Computed values

When Sc₄Pd₄SnPb intermetallic (P4/mbm) is calculated with SOGGA11 (remark: doubtful: it includes the strain energy of another functional's geometry), the energy relative to the P4/m ordering is 0.941 meV per atom.